Calculated properties

TaPt₄Be₃ (space group P4/mmm, No. 123) was studied in r²SCAN, where its Ta 5d PDOS at EF (states/eV/Ta atom) equals 0.82 and its Pt 5d PDOS at EF (states/eV/Pt atom) equals 0.24.
Within r²SCAN, LaYIn2 (space group P4/mmm) is found to have a La 5d PDOS at EF (states/eV/La atom) of 0.71, a La 4f PDOS at EF (states/eV/La atom) of 0.072, an Y 4d PDOS at EF (states/eV/Y atom) of 0.60, an In 5s PDOS at EF (states/eV/In atom) of 0.053 and an In 5p PDOS at EF (states/eV/In atom) of 0.23.
Sr₄La₂Bi₃O₂ (space group I4/mmm, No. 139) was studied in r²SCAN+rVV10, where its Sr 4d PDOS at EF (states/eV/Sr atom) equals 0.20, its La 5d PDOS at EF (states/eV/La atom) equals 1.26, its La 4f PDOS at EF (states/eV/La atom) equals 0.16, its Bi 6s PDOS at EF (states/eV/Bi atom) equals 0.003, its Bi 6p PDOS at EF (states/eV/Bi atom) equals 0.052 and its O 2p PDOS at EF (states/eV/O atom) equals 0.050.
Within r²SCAN, ScTiFe₂ (space group P4/mmm, No. 123) is found to have a Sc 3d PDOS at EF (states/eV/Sc atom) of 0.54, a Ti 3d PDOS at EF (states/eV/Ti atom) of 0.61 and a Fe 3d PDOS at EF (states/eV/Fe atom) of 1.06.
Within r²SCAN+rVV10, Ga2BiAs (space group P-4m2) is found to have a Ga 4s PDOS at EF (states/eV/Ga atom) of 0.00, a Ga 4p PDOS at EF (states/eV/Ga atom) of 0.003, a Bi 6s PDOS at EF (states/eV/Bi atom) of 0.00, a Bi 6p PDOS at EF (states/eV/Bi atom) of 0.016, an As 4s PDOS at EF (states/eV/As atom) of 0.00 and an As 4p PDOS at EF (states/eV/As atom) of 0.007.
Within r²SCAN, CaLa₂Rh₄Sn₃ (space group P-4m2, No. 115) is found to have a Ca 3d PDOS at EF (states/eV/Ca atom) of 0.38, a La 5d PDOS at EF (states/eV/La atom) of 0.86, a La 4f PDOS at EF (states/eV/La atom) of 0.088, a Rh 4d PDOS at EF (states/eV/Rh atom) of 0.51, a Sn 5s PDOS at EF (states/eV/Sn atom) of 0.039 and a Sn 5p PDOS at EF (states/eV/Sn atom) of 0.53.
Within r²SCAN, IrPd₂Pt₉ (space group P4/mmm, No. 123) is found to have an Ir 5d PDOS at EF (states/eV/Ir atom) of 2.35, a Pd 4d PDOS at EF (states/eV/Pd atom) of 1.41 and a Pt 5d PDOS at EF (states/eV/Pt atom) of 1.68.
Within r²SCAN, Dy₅Tl₃ (space group P6₃/mcm, No. 193) is found to have a Dy 5d PDOS at EF (states/eV/Dy atom) of 1.07, a Tl 6s PDOS at EF (states/eV/Tl atom) of 0.019 and a Tl 6p PDOS at EF (states/eV/Tl atom) of 0.93.
Within r²SCAN, SrLa₂Ag₆ (space group P6/mmm, No. 191) is found to have a Sr 4d PDOS at EF (states/eV/Sr atom) of 0.64, a La 5d PDOS at EF (states/eV/La atom) of 1.45, a La 4f PDOS at EF (states/eV/La atom) of 0.16 and an Ag 4d PDOS at EF (states/eV/Ag atom) of 0.041.
Within r²SCAN+rVV10, PtTe₂ (space group P6₃mc, No. 186) is found to have a Pt 5d PDOS at EF (states/eV/Pt atom) of 0.23, a Te 5s PDOS at EF (states/eV/Te atom) of 0.019 and a Te 5p PDOS at EF (states/eV/Te atom) of 0.29.
CrMn₂Ru (space group Fm-3m, No. 225) was studied in r²SCAN, where its Cr 3d PDOS at EF (states/eV/Cr atom) equals 0.23, its Mn 3d PDOS at EF (states/eV/Mn atom) equals 0.17 and its Ru 4d PDOS at EF (states/eV/Ru atom) equals 0.51.
Within r²SCAN, RhCuGe (space group P4/nmm) is found to have a Rh 4d PDOS at EF (states/eV/Rh atom) of 0.16, a Cu 3d PDOS at EF (states/eV/Cu atom) of 0.041, a Ge 4s PDOS at EF (states/eV/Ge atom) of 0.033 and a Ge 4p PDOS at EF (states/eV/Ge atom) of 0.15.
Within r²SCAN, Ce3InC (space group Pm-3m) is found to have a Ce 5d PDOS at EF (states/eV/Ce atom) of 0.49, a Ce 4f PDOS at EF (states/eV/Ce atom) of 0.99, an In 5s PDOS at EF (states/eV/In atom) of 0.007, an In 5p PDOS at EF (states/eV/In atom) of 0.23 and a C 2p PDOS at EF (states/eV/C atom) of 0.025.
CeNi9Ge4 (space group I4/mcm) was studied in r²SCAN, where its Ce 5d PDOS at EF (states/eV/Ce atom) equals 0.70, its Ce 4f PDOS at EF (states/eV/Ce atom) equals 1.11, its Ni 3d PDOS at EF (states/eV/Ni atom) equals 0.84, its Ge 4s PDOS at EF (states/eV/Ge atom) equals 0.055 and its Ge 4p PDOS at EF (states/eV/Ge atom) equals 0.43.
Within r²SCAN, Ba2In6Sn3 (space group P-62m) is found to have a Ba 5d PDOS at EF (states/eV/Ba atom) of 0.42, an In 5s PDOS at EF (states/eV/In atom) of 0.17, an In 5p PDOS at EF (states/eV/In atom) of 0.25, a Sn 5s PDOS at EF (states/eV/Sn atom) of 0.076 and a Sn 5p PDOS at EF (states/eV/Sn atom) of 0.43.
Within r²SCAN, SrPd₂SiP (space group I4mm, No. 107) is found to have a Sr 4d PDOS at EF (states/eV/Sr atom) of 0.32, a Pd 4d PDOS at EF (states/eV/Pd atom) of 0.34, a Si 3p PDOS at EF (states/eV/Si atom) of 0.46 and a P 3p PDOS at EF (states/eV/P atom) of 0.28.